At the r2SCAN+rVV10 level, La₈Sb₃AsTe₄ (R3̄m, No. 166) shows an intraband plasma frequency of 3.36 eV, an RMS Fermi velocity of 5.74 ×10⁵ m/s, a resistivity–mean free path product (ρλ) of 26.4 ×10⁻¹⁶ Ω m², a lowest Drude plasma frequency of 3.24 eV, a maximum plasma frequency of 3.41 eV and a resistivity–mean free path product along the best axis of 25.7 ×10⁻¹⁶ Ω m².
According to DFT-r2SCAN, Sr₅Ca₂ (C2/m, No. 12) has an intraband plasma frequency of 3.04 eV, an RMS Fermi velocity of 4.68 ×10⁵ m/s, a resistivity–mean free path product (ρλ) of 27.2 ×10⁻¹⁶ Ω m², a lowest Drude plasma frequency of 2.86 eV, a maximum plasma frequency of 3.17 eV and a resistivity–mean free path product along the best axis of 25.6 ×10⁻¹⁶ Ω m².
According to DFT-r2SCAN, VMnRu (P3m1) has an intraband plasma frequency of 2.47 eV, an RMS Fermi velocity of 2.38 ×10⁵ m/s, a resistivity–mean free path product (ρλ) of 23.0 ×10⁻¹⁶ Ω m², a lowest Drude plasma frequency of 2.40 eV, a maximum plasma frequency of 2.60 eV and a resistivity–mean free path product along the best axis of 20.0 ×10⁻¹⁶ Ω m².
According to DFT-r2SCAN, VP₂ (C2/m, No. 12) has an intraband plasma frequency of 1.19 eV, an RMS Fermi velocity of 2.70 ×10⁵ m/s, a resistivity–mean free path product (ρλ) of 105 ×10⁻¹⁶ Ω m², a lowest Drude plasma frequency of 0.93 eV, a maximum plasma frequency of 1.60 eV and a resistivity–mean free path product along the best axis of 74.9 ×10⁻¹⁶ Ω m².
According to DFT-r2SCAN, Sc4GaSiO (Cmcm) has an intraband plasma frequency of 1.74 eV, an RMS Fermi velocity of 1.90 ×10⁵ m/s, a resistivity–mean free path product (ρλ) of 38.2 ×10⁻¹⁶ Ω m², a lowest Drude plasma frequency of 1.46 eV, a maximum plasma frequency of 1.87 eV and a resistivity–mean free path product along the best axis of 31.4 ×10⁻¹⁶ Ω m².
At the DFT-r2SCAN level, CaRh₂Sn₂ (P4/nmm, No. 129) shows an intraband plasma frequency of 3.68 eV, an RMS Fermi velocity of 4.88 ×10⁵ m/s, a resistivity–mean free path product (ρλ) of 18.8 ×10⁻¹⁶ Ω m², a lowest Drude plasma frequency of 2.48 eV, a maximum plasma frequency of 4.16 eV and a resistivity–mean free path product along the best axis of 14.7 ×10⁻¹⁶ Ω m².
According to DFT-r2SCAN, Y₂TiIr₄Si₃ (P4̄m2, No. 115) has an intraband plasma frequency of 2.96 eV, an RMS Fermi velocity of 3.62 ×10⁵ m/s, a resistivity–mean free path product (ρλ) of 21.4 ×10⁻¹⁶ Ω m², a lowest Drude plasma frequency of 2.03 eV, a maximum plasma frequency of 3.33 eV and a resistivity–mean free path product along the best axis of 17.0 ×10⁻¹⁶ Ω m².
At the DFT-r2SCAN level, Ca₂NpN₃ (C2/m, No. 12) shows an intraband plasma frequency of 0.45 eV, an RMS Fermi velocity of 1.13 ×10⁵ m/s, a resistivity–mean free path product (ρλ) of 287 ×10⁻¹⁶ Ω m², a lowest Drude plasma frequency of 0.24 eV, a maximum plasma frequency of 0.52 eV and a resistivity–mean free path product along the best axis of 210 ×10⁻¹⁶ Ω m².
According to DFT-r2SCAN, BaRhSn₄ (Cmcm, No. 63) has an intraband plasma frequency of 4.24 eV, an RMS Fermi velocity of 6.72 ×10⁵ m/s, a resistivity–mean free path product (ρλ) of 19.5 ×10⁻¹⁶ Ω m², a lowest Drude plasma frequency of 3.85 eV, a maximum plasma frequency of 4.50 eV and a resistivity–mean free path product along the best axis of 17.0 ×10⁻¹⁶ Ω m².
According to DFT-r2SCAN, Cu₅Al (P6̄2m, No. 189) has an intraband plasma frequency of 8.09 eV, an RMS Fermi velocity of 10.6 ×10⁵ m/s, a resistivity–mean free path product (ρλ) of 8.14 ×10⁻¹⁶ Ω m², a lowest Drude plasma frequency of 7.70 eV, a maximum plasma frequency of 8.82 eV and a resistivity–mean free path product along the best axis of 6.91 ×10⁻¹⁶ Ω m².
According to DFT-r2SCAN, ZrNiSi (Pnma, No. 62) has an intraband plasma frequency of 1.19 eV, an RMS Fermi velocity of 2.44 ×10⁵ m/s, a resistivity–mean free path product (ρλ) of 93.9 ×10⁻¹⁶ Ω m², a lowest Drude plasma frequency of 1.03 eV, a maximum plasma frequency of 1.31 eV and a resistivity–mean free path product along the best axis of 76.4 ×10⁻¹⁶ Ω m².
According to DFT-r2SCAN, Ca₃Rh₂As₃ (Cmcm, No. 63) has an intraband plasma frequency of 3.03 eV, an RMS Fermi velocity of 3.88 ×10⁵ m/s, a resistivity–mean free path product (ρλ) of 23.3 ×10⁻¹⁶ Ω m², a lowest Drude plasma frequency of 2.08 eV, a maximum plasma frequency of 4.30 eV and a resistivity–mean free path product along the best axis of 13.5 ×10⁻¹⁶ Ω m².